{"formula": "slab model of the monoclinic ZrO₂ (1̄01) surface (P21/c, free-standing, 8 cation layers)", "case": "with 4 H2O taken up on each face per 35 Å² cell", "xc": "r2SCAN+rVV10", "remark": "not checked against measurements", "surface stress along the 5.23 Å cell edge (tensile positive) [N/m]": 0.71, "surface stress f⊥ (perpendicular to the 5.23 Å cell edge, positive for tension) [N/m]": 1.54, "absolute value of the shear surface stress τxy with x parallel to the 5.23 Å lattice vector [N/m]": 0.00}